First-principles data

When an O atom (neighbours Ga at 1.81 Å (which has 4 O), Zn at 1.96 Å (4 O), In at 2.00 Å (4 O); 2.56 Å from the defect) at an O vacancy (charge +2; the missing O was bonded to 2 In and 1 Zn; nearest metals In at 2.0 Å, In at 2.1 Å, Zn at 2.8 Å, Zn at 3.5 Å and Ga at 3.6 Å) in InGaZnO$_4$ in the amorphous phase is calculated with LAK with a full core hole on r²SCAN geometries (remark: such values missed their lab check; a learned potential made the glass; includes a lasting rearrangement of the glass), the O K-edge XANES onset shift (same atom, with defect minus without) is -0.96 eV and the O K-edge XAS centroid shift vs. the same atom in the defect-free structure is -0.09 eV.